Computed values

formula & space group & case & theory & result \\
\hline
MoIr5Pt2 & R-3m & - & r2SCAN & shear modulus 153 GPa; Young's modulus 398 GPa \\
Hf5Ta2N10 & C2/m & - & r2SCAN & bulk modulus 142 GPa \\
Sc3Zr3In2 & R-3m & (0001) surface & r2SCAN & surface energy 1.39 J/m2 \\
Ca5YWO7F5 & P1 & - & HSE06 & theoretical band gap 5.08 eV \\